Calculated properties

| Compound | Space group | Case | Method | Remark | Result |
|---|---|---|---|---|---|
| anti-aligned MgCl2-on-SnS2 bilayer in the AbC BaC registry | - | sites lettered from the bottom, anions in capitals, strained to a common lattice | r²SCAN+rVV10 | not checked against measurements | VBM vs. upper vacuum level (at 0.28 of Γ→M) -6.998 eV; fraction of the VBM state localized on layer 1 from the bottom 100 %; fraction of the VBM state localized on layer 2 from the bottom 0.00 %; M-valley conduction band edge Ec relative to the vacuum level on the upper side -5.066 eV; share of the CBM partial charge density in layer 1 from the bottom 100 %; share of the CBM partial charge density in layer 2 from the bottom 0.00 % |
| pristine Cu(100) | - | ordered monolayer of the thiol C7H8S (R-SH → RS* + ½ H2, R = benzyl), 4.51 molecules per nm², 2 per cell | optB88-vdW on rev-vdW-DF2 geometries | this kind of calculation missed its lab check; without the metal adatoms that real thiolates bind; such changes were mostly too negative; noisy by about 0.05 eV | WF shift vs. uncoated substrate -1.33 eV |
| amorphous SiO2 surface bearing 1.4 free OH groups per square nanometer | - | etch step (*O)Si(OH)3 + H2O(g) → *OH + Si(OH)4(g) (H2O breaking the last Si-O back bond; once the site has reacted with 2 H2O), at the Si that starts bonded to O at 1.62, O at 1.63, O at 1.63 and O at 1.64 Å, whose 1.64 Å bond breaks, 1.45 nm² cell | r²SCAN+rVV10 | one patch of a glass that a learned potential made; one site of one small amorphous model; the surface is metastable, as it has a lower form | ZPE correction to Ea (adsorbed state → TS) -0.10 eV; zero-point vibrational energy (ZPVE) contribution to the transition state energy relative to isolated reactants 0.06 eV; zero-point energy term in the adsorption energy of the pre-reaction complex 0.16 eV; zero-point energy correction to the reaction energy from separated reactants to separated products 0.01 eV |
| additional F atom in a-Ta4N | - | in one cell, at the most stable site, with nearby atoms Ta 2.04, Ta 2.35, Ta 2.40 Å away, without zero-point energy | RPBE on rescaled r²SCAN geometries | not checked against measurements; a learned potential made the glass | solution energy E_sol at the lowest-energy site (per atom, referenced to F2 gas) -2.85 eV |
| Ti_W defect in freestanding single-layer 2H-WSe2 at −2% biaxial strain | - | - | rev-vdW-DF2 | such values missed their lab check | ε(+1/0) − Ev -0.30 eV; Ec − ε(+1/0) 1.84 eV; ε(+1/0) − E_vac -5.53 eV; ε(0/-1) − Ev 0.55 eV; Ec − ε(0/-1) 1.00 eV; ε(0/-1) − E_vac -4.69 eV |
| the gas-phase reaction WOCl4(NH3) → WOCl4 + NH3 | - | - | a collision-limit estimate on ωB97M(2)//PBE0-D3(BJ) | not checked against measurements | log₁₀ of the upper-bound high-pressure-limit rate coefficient in s⁻¹ at 200 °C 6.4; log₁₀ of the upper-bound high-pressure-limit rate coefficient in s⁻¹ at 300 °C 8.2; log₁₀ of the upper-bound high-pressure-limit rate coefficient in s⁻¹ at 400 °C 9.5 |
| Si(100)-(2×1), with one NH2 and one H on each dimer, and every NH2 on the same side of the row | - | reaction N-H* + Ti(NMe2)4 → N-Ti(NMe2)3* + HNMe2 (first ligand exchange), 1.18 nm² cell | rev-vdW-DF2//r²SCAN+rVV10 | r2SCAN+rVV10 missed its lab check on barriers | activation energy from the adsorbed state 0.60 eV; transition-state energy relative to the separated reactants -0.06 eV; transition-state energy relative to the adsorbed products 0.48 eV; overall energy barrier including desorption (largest rise from any state to a subsequent one) 0.60 eV |
| bare anatase TiO2(101) | - | C atom (bonded to 2 C and N) of intact adsorbed aniline, coverage 0.86 per nm² | HSE06 ΔSCF on r²SCAN+rVV10 geometries | not checked against measurements | C 1s core-level shift relative to C bonded to N and 2 C in gas-phase aniline -0.02 eV |
| breaking of the Ge-O bond in a cluster model of SiGe, GeH(SiH3)2-OH, on reaction with F⁻ in the aqueous phase | - | 3 further explicit waters, etchant at 1 mol/L, associative path | ωB97M-V/C-PCM//B3LYP-D4 | this method missed its lab check; the change with temperature is unreliable; rough, as its top isn't a saddle | common logarithm of the transition-state theory (TST) rate per bond per second in 1 molar etchant at 80 °C -1.2 |
| NH2/NH-terminated β-Si3N4(10-10) (4.5 NH2/nm², 4.5 NH/nm²) | - | etch step (*N)SiF3 + HF(g) + NH3(g) → *NH + NH3(g) + SiF4(g) (HF breaking the last Si-N back bond, with NH3 as the proton's relay; once the site has reacted with 2 HF; the site also has a dative bond to *NH2), 1.32 nm² cell | r²SCAN+rVV10 | - | change in outward dipole moment per cell after the reaction step and removal of any gaseous product, relative to the surface before the step 0.22 e Å |
| zero-bias MIM junction of FE Hf0.5Zr0.5O2(001) (Pca2_1) with Mo(110) on both sides | - | 8 cation planes thick, ordered alloy, bcc Mo strained to fit the film, single domain, polarization counted from cubic fluorite, with Sn in place of all the outermost cations at its top interface | r²SCAN+rVV10 | not checked against measurements; an interface reacted | Δ[(φn,top + φn,bottom)/2] between polarization states (up − down) -0.29 eV; excess energy of the P↑ state over the P↓ state -0.72 J/m²; top-electrode voltage at which both polarization states are equally stable (to first order) 0.74 V |
| initially bare rutile GeO2(110), after replacing 1.9 O per nm² by S | - | reaction O(surface) + H2S(g) → S(surface) + H2O(g), 1.07 nm² cell | rev-vdW-DF2//r²SCAN+rVV10 | not checked against measurements; sensitive to the slab's thickness | mean ΔE_rxn from zero up to this coverage 0.01 eV; average reaction energy from 0.9 per nm² to this coverage 0.06 eV |
| Mo(110)(2×1)-O at half-monolayer coverage, threefold-hollow sites | - | one impact of a neutral 50 eV Ar atom, incident at 75° from the normal, on a line that passes 1.74 Å from O 1.1 Å above the top and 1.92 Å from O 1.1 Å above the top, slab at 0 K | r²SCAN molecular dynamics | not checked against measurements; one trajectory, not a mean | post-relaxation number of broken bonds between the remaining slab atoms 2; count of newly formed bonds among the remaining slab atoms after relaxation 2 |
| theta-aluminium oxide | #12 | Be at an interstitial site (Be_i), in the lowest form on its migration path | HSE | a rival form or path lies close; not checked against measurements | P_min (q = +2, EF at VBM), lowest principal value of the elastic dipole tensor Pij (P > 0 for expansion) -0.7 eV; intermediate principal component of the defect elastic dipole in charge state +2, Fermi energy at the valence-band maximum, positive for a defect that expands the host 6.0 eV; maximum eigenvalue of the elastic dipole tensor Pij for q = +2 and EF = E_VBM (positive = expansive) 13.1 eV |
| SiH4(a) → SiH3(a) + H(a) on Si-terminated t-MoSi2(112) predosed to a coverage of 6.5 I atoms/nm² | - | 1.24 nm² cell | r²SCAN+rVV10//rev-vdW-DF2 | the same calculation in rev-vdW-DF2 missed its lab check on clean surfaces' barriers; the layer has a lower arrangement that the search missed; the surface itself rearranges | transition-state energy referenced to the vapour-phase reactant 0.91 eV |
| cubic ZnS (F-43m) with I on 6.25% of the S sites (1.6×10²¹ cm⁻³) | - | periodic array of neutral dopants, at the undoped r2SCAN lattice, no spin-orbit coupling | LAK on r²SCAN geometries | the same calculation in HSE06 missed its lab check | rigid-band blue shift of the absorption edge of the undoped host at the same electron density 1.226 eV; m*_opt (undoped host, rigid bands, same electron concentration) 0.516 m₀; unscreened free-carrier plasma energy from rigid filling of the undoped host's conduction bands to the same electron concentration 2.07 eV |
| SiH2CH3 adsorbed on Co/Si-terminated CoSi(100) precovered with 1.9 (Cp) per nm² | - | 1.56 nm² cell | RPBE//rev-vdW-DF2 | the same calculation in rev-vdW-DF2 missed its lab check on clean surfaces; the clean surface's cell may differ in width | change in adsorption energy relative to the clean surface (positive = weaker binding) 0.03 eV |
| amorphous In-Ga-Zn oxide (In:Ga:Zn = 1:1:4) | - | O atom (bonded to 1 Ga and 2 Zn; to 1 Ga and 3 Zn without the defect; 2.72 Å from the defect) at an O vacancy (charge 0; the missing O was bonded to 2 Ga and 2 Zn; nearest metals Ga at 1.5 Å, Ga at 1.6 Å, Zn at 2.5 Å, Zn at 2.8 Å and Zn at 3.3 Å) | r²SCAN | not checked against measurements; a learned potential made the glass; includes a lasting rearrangement of the glass; with the core hole its sign may differ | initial-state O 1s binding energy relative to the average for oxygen in the defect-free film -0.07 eV; initial-state chemical shift of the O 1s XPS binding energy from the same atom's defect-free value -0.04 eV |
| a single Zn adatom at a B step (with a triangular microfacet) of Al(111) | - | - | transition-state theory on r²SCAN+rVV10 | this method missed its lab check on barriers | terrace diffusion hop rate per path at 25 °C 4.1e+10 s⁻¹; terrace diffusion hop rate per path at 100 °C 8.9e+10 s⁻¹ |
| an S vacancy with added F near the interface of amorphous HfO2 on monolayer WS2 | - | 1.5 Å into the monolayer WS2 from interface 1 | HSE06+D3(BJ) | one site in one model; a metastable level; includes a wider rearrangement of the stack; its depth differs with its charge; this method missed its lab check | (-1/-2) charge transition level above the VBM of monolayer WS2 1.77 eV |
| gaseous Hf(OMe)4(thf) | - | name: tetramethoxo(tetrahydrofuran)hafnium | binary-encounter-Bethe (BEB) theory on G0W0 levels//ωB97X-D3(BJ) | not checked against measurements | 70 eV total electron ionisation (EI) cross-section 37.5 Å²; 100 eV total electron ionisation (EI) cross-section 37.1 Å²; 200 eV total electron ionisation (EI) cross-section 30.2 Å²; 500 eV total electron ionisation (EI) cross-section 18.0 Å²; 1000 eV total electron ionisation (EI) cross-section 11.0 Å² |
| monoclinic zirconium oxide | - | Nb–F defect pair (Nb_Zr–F_i), charge -2, spin 1, about C1 symmetry, nucleus: O with 2 Zr at 2.04 to 2.10 Å, 1 Nb at 2.18 Å and 1 F at 2.30 Å, 2.18 Å from the atom with the most spin | PBEsol on HSE06 geometries | - | ¹⁷O A_iso 0.93 MHz; ¹⁷O anisotropic HFCC A_aniso (A∥ = A_iso + 2A_aniso) 1.34 MHz; ¹⁷O CQ 2.57 MHz; Voronoi spin population of the atom 0.044 electrons |
| CdTe (F-43m) at a substitutional Cu doping level of 4.5×10²⁰ cm⁻³ (Cd-site dopant fraction x = 3.12%) | - | periodic array of neutral dopants, at the undoped r2SCAN+rVV10 lattice, no spin-orbit coupling | TASK on r²SCAN geometries | not checked against measurements | depth of EF below the valence-band edge for rigid undoped-host bands with the same hole count 0.127 eV; Fermi-level density of states N(EF) for the same number of holes in rigid host bands 5.4e+21 per eV per cm³ |
| zero-bias MIM junction of FE HfO2(001) (Pca2_1) with W(110) on both sides | - | 8 cation planes thick, bcc W strained to fit the film, abrupt single-domain model, polarization counted from cubic fluorite, with 1/2 O removed and 1/2 N added for each outermost cation at its top interface | r²SCAN+rVV10 | not checked against measurements | Δ[(φn,top + φn,bottom)/2] between polarization states (up − down) -0.52 eV; excess energy of the P↑ state over the P↓ state 0.14 J/m²; top-electrode voltage at which both polarization states are equally stable (to first order) -0.13 V |
| reaction RuCl2(CO)3(g) + Al(CH3)3(g) → RuAl(s) + 1/2 C2H6(g) + 2 CH3Cl(g) + 3 CO(g) | - | - | optB88-vdW//rev-vdW-DF2 | this method missed its lab check, putting depositions too far uphill | electronic energy of reaction 1.17 eV; Gibbs free energy of reaction at 200 °C and 1 bar partial pressure of each gas -0.86 eV; Gibbs free energy of reaction at 300 °C and 1 bar partial pressure of each gas -1.26 eV; Gibbs free energy of reaction at 400 °C and 1 bar partial pressure of each gas -1.65 eV |
| h-BN-like Al0.75Sc0.25N with 6.25% Hf and 2.08% compensating vacancies on the cation sublattice, constrained to be planar | - | clamped to the wurtzite phase's (0001) plane at -1% biaxial strain, one quasi-random Al32Sc12Hf3N48 cell | r²SCAN+rVV10 | - | Al effective coordination number 3.4; mean bond length of aluminum atoms 1.839 Å; Sc effective coordination number 4.2; mean bond length of scandium atoms 2.036 Å; Hf effective coordination number 4.4; mean bond length of hafnium atoms 2.026 Å |
| CdTe (cadmium telluride) | #216 | in hydrostatic tension | r²SCAN | - | volumetric strain at 0.8% mean normal strain 2.4 %; volumetric strain at 2% mean normal strain 6.1 %; volumetric strain at 4% mean normal strain 12.5 %; volumetric strain at 6% mean normal strain 19.1 %; volumetric strain at 8% mean normal strain 26.0 %; volumetric strain at 10% mean normal strain 33.1 % |
| the reaction Pt(CH3)3Cp(g) + 8 N2H4(g) → Pt(s) + 8 HCN(g) + 7 H2(g) + 8 NH3(g) | - | - | r²SCAN+rVV10//rev-vdW-DF2 | this method missed its lab check, putting depositions too far uphill | electronic energy of reaction 2.02 eV; Gibbs free energy of reaction at 200 °C and 1 bar partial pressure of each gas -9.62 eV; Gibbs free energy of reaction at 300 °C and 1 bar partial pressure of each gas -11.57 eV; Gibbs free energy of reaction at 400 °C and 1 bar partial pressure of each gas -13.54 eV |
| fluorinated monoclinic HfO2(001) surface with 7.6 bridging F atoms per nm² | - | surface Hf atom (bonded to 4 O and 2 F, and to Cl of the adsorbate; 1.0 Å below the adsorbate-free surface's top heavy atom) beside intact adsorbed SiMe3Cl, coverage 0.95 per nm² | r²SCAN+rVV10 | one of several forms of this termination; the surface is metastable, as it has a lower form; at best metastable, as a reacted form is lower | shortest Hf–O bond length 1.93 Å; longest Hf–O bond 2.21 Å; shortest Hf–F bond length 2.10 Å; longest Hf–F bond 2.15 Å; d(Hf–Cl_ads) 2.81 Å |
| cassiterite (stannic oxide) | - | Mn-for-Sn substitution (Mn_Sn), charge -1, spin 2, about C2h symmetry, nucleus: Sn with 6 O at 2.06 to 2.10 Å, 3.66 Å from the atom with the most spin, mean of 2 alike | HSE | - | Voronoi spin population of the atom 0.002 electrons; Ns↑ − Ns↓ in the atom's PAW sphere 0.002 electrons; site-projected net spin of p character (PAW sphere) 0.001 electrons |
| iron at the coincidence-lattice interface between the (001) faces of Mo and TiN | - | one solute atom per 0.79 nm², matched at 8:9 surface cells, rotated by 45°, TiN strained by -0.7% and -0.7% | r²SCAN | not checked against measurements; an idealized interface, with no sites tried inside the TiN | surface segregation energy, substitutional solute in bulk Mo to the Mo fracture surface, negative if bound -0.80 eV |
| lone Ca adatom on a suspended 1H-MoS2 sheet, one layer thick, with a 21.8° tilt boundary of pentagons and heptagons with Mo-Mo bonds | - | where it lands | r²SCAN+rVV10 | - | q_Bader(Ca) 1.52 e; Hirshfeld moment on Ca 0.00 μ_B; total magnetic moment 0.0 μ_B; closest Ca–S distance 2.67 Å; closest Ca–Mo distance 3.20 Å |